DFT results

| compound | symmetry | functional | electron effective mass m* [m0] |
|---|---|---|---|
| NaICl6 | R-3 | HSE06 hybrid DFT | 2.46 |
| ZrGeO4 | C2/m | DFT (PBEsol) | 0.58 |
| Cd₃ZnTe₃S | #25 | rSCAN | 0.10 |
| Rb₃BiF₆ | #146 | vdW-DF-cx | 1.99 |